First-principles data

| crystal | symmetry | case | method | remark | result |
|---|---|---|---|---|---|
| orthorhombic Ag₃Au₄Pd₅ | Pmm2, #25 | (1 1 2) surface plane | DFT-r2SCAN | - | γ_surf 1.30 J m⁻² |
| tetragonal GdH₂O₂Y | P4/nmm, #129 | - | DFT-HSE06 | - | theoretical electronic band gap 3.25 eV |
| cubic CN₃Ta₄ | Pm-3m, #221 | - | G0W0 from r2SCAN | - | τ_e at 2 eV (G₀W₀) 6.6 fs; mean free path for inelastic scattering of 2 eV electrons at the G0W0 level 3.8 nm; mean free path for inelastic scattering of 5 eV electrons at the G0W0 level 1.5 nm; quasihole lifetime at 2 eV from one-shot GW 8.1 fs; G0W0 hole inelastic mean free path at 2 eV 7.3 nm |
| InCr(BO3)2 | R-3 | - | r2SCAN+U | the magnetic order is undecided | net magnetization 0.30 μB per atom |
| tetragonal Ni₂P₂Sm | I4/mmm, #139 | - | DFT-r2SCAN | - | bulk resistivity at room temperature 17.4 μΩ·cm |
| rhombohedral Ge₂OSi₆Y | R-3m, #166 | - | r2SCAN, from the elastic constants | - | longitudinal sound velocity v_l (polycrystalline average) 7.22 km s⁻¹; S-wave velocity V_S of the polycrystalline aggregate 4.33 km s⁻¹; Θ_D (elastic) 527 K |
| ZnTe | F-43m | gap: own, wavelength: 248, period: 100, width: 30, height: 150 | r2SCAN with the gap of VASP's r2SCAN, with independent particles | - | film RI at 248 nm 3.02; k (film, λ = 248 nm) 3.01 |
| tetragonal AlNbO₆Ti | P4₂nm, #102 | (1 1 0) surface plane | DFT-r2SCAN | - | γ_surf 1.06 J m⁻² |